DFT results

Within DFT-HSE06, Li2Zn2InGaP4 in P3m1, no. 156 is found to have a formation energy of -0.49 eV per atom.
Within DFT-r2SCAN, the (0 0 1) surface of alpha-molybdenum disilicide is found to have a surface energy of 2.46 J/m².
Lu3TaO7 in C2221, no. 20 was studied in Boltzmann equation in r²SCAN, where its share of the lattice thermal conductivity that is tunnelling between modes at 300 K by the Boltzmann equation in r2SCAN equals 29.54 %, its ratio of the best direction's lattice thermal conductivity to the worst's at 300 K by the Boltzmann equation in r2SCAN equals 1.46, its lattice thermal conductivity in its worst direction at 300 K by the Boltzmann equation in r2SCAN equals 1.81 W/(m K), its mean width of the phonons, as a share of their frequency, at 300 K by the Boltzmann equation in r2SCAN equals 4.33 % and its mean lattice thermal conductivity at 300 K by the Boltzmann equation in r2SCAN equals 2.15 W/(m K).
Within phonons alone in r²SCAN, at 300 K, Ti3B4N in R-3m, no. 166 (spin-orbit: if heavy) is found to have a phonon-limited resistivity at 300 K in r2SCAN, with any correction for spin-orbit coupling of 21.67 μΩ cm and a mean free path of electrons at 300 K in r2SCAN, with any correction for spin-orbit coupling of 6.5 nm.